Computed values

## the reaction 3 AlH3(N(CH3)3)(g) + IrF6(g) → Ir(s) + 3 AlHF2(g) + 3 N(CH3)3(g) + 3 H2(g)
ωB97M-V with measured sublimation enthalpies results
remark: this method missed its lab check
heat of reaction at 298 K (ΔH): -13.94 eV

## non-polar orthorhombic (Pbcn) HfO2 with Sc on 9.38% of the cation sites and P on 9.38% of the cation sites, stress-free, one quasi-random Hf26Sc3P3O64 cell
r2SCAN+rVV10 results
Bader charge of Sc (average): 2.13 e
Bader charge of Hf (average): 2.73 e
Bader charge of P (average): 3.71 e
Bader charge of O (average): -1.38 e

## gaseous SnMe2(NMe2), name: (dimethylamido)dimethyltin
ωB97M-V//ωB97X-D3(BJ) results
tin 5p content of the orbital vacated by vertical electron removal: 41 %
nitrogen 2p content of the orbital vacated by vertical electron removal: 19 %
tin 5s content of the orbital vacated by vertical electron removal: 15 %
hydrogen 1s content of the orbital vacated by vertical electron removal: 7 %

## amorphous 1:2:1 indium-gallium-zinc oxide, O atom (bonded to 2 Ga and 1 Zn; 3.50 Å from the defect) at an O vacancy holding one H (charge -1; as H on metal; the missing O was bonded to 1 In, 1 Ga and 1 Zn; nearest metals Zn at 1.7 Å, Ga at 1.9 Å, In at 2.6 Å, Ga at 3.0 Å and Ga at 3.4 Å)
r²SCAN results
remark: not checked against measurements; a learned potential made the glass; it may ionize in a larger cell; metals trap two of the electrons, and in HSE06 such forms are almost never as stable as charge +1; without the cell's charged background, about 0.2 eV higher per unit of positive charge; with the core hole its sign may differ
initial-state ΔBE(O 1s) vs. the O mean in the defect-free film: -0.18 eV
defect-induced initial-state shift in the O 1s binding energy of the same atom: -0.33 eV

## In-substituted α-Ga2O3 (R-3c) ([In] = 2.6×10²¹ cm⁻³, 6.25% of Ga sites), non-SOC calculation, ordered array of neutral impurities, host at its undoped r2SCAN lattice constants
HSE06 on r2SCAN geometries results
remark: not checked against measurements
zone-folding-corrected conduction-band group velocity relative to the undoped band's, at the Fermi level that one electron per dopant would give: 0.99
unfolded CB spectral weight at EF assuming 1 e⁻ per dopant: 98 %
In character of the conduction band at the Fermi level corresponding to one electron per dopant: 5.5 %
projected weight of the undoped conduction band on the atom to be replaced, at the level one electron per dopant would reach: 3.2 %

## Si–H bond-breaking reaction of the model silicon cluster Si(SiH3)2F-H with NH2O⁻ in water, with 3 extra explicit water molecules and 1 M etchant, via an associative route
ωB97M-V/SMD//B3LYP-D4 results
remark: this method missed its lab check
electronic energy of the pre-reaction complex with respect to the separated reactants: -35.6 kJ/mol
electronic energy of formation of the first intermediate (adduct) from the isolated reactants: -89.8 kJ/mol
electronic energy change from the separated reactants to the second transition state, in which a new Si–O bond is formed: -54.8 kJ/mol
electronic energy ΔE of intermediate 2 (adduct) referenced to the free reactants: -75.5 kJ/mol
electronic energy of the third transition state relative to the separated reactants (Si-H breaks and H transfer): -26.5 kJ/mol
electronic energy of the post-reactive complex measured from the reactants at infinite separation: -156.8 kJ/mol

## hydroxyl-covered (0001) face of alpha-Al2O3 bearing 15.3 bridged OH groups per square nanometre, adsorbed product of the step O-H* + O-AlBr2* → (O)2AlBr* + HBr (earlier: AlBr3 monomer binds at O-H and loses Br as HBr), adsorbed at a surface density of 0.73 × 10¹⁴ per cm²
r2SCAN on r2SCAN+rVV10 geometries results
remark: the product may have lower forms
change in the vacuum energy level from the adsorbate-free to the adsorbate-covered surface: 0.99 eV

## MgAl2O4 spinel, Be replacing Mg
r2SCAN with HSE06 band edges results
highest thermodynamically stable charge state: 1 e
lowest thermodynamically stable charge state: 0.00 e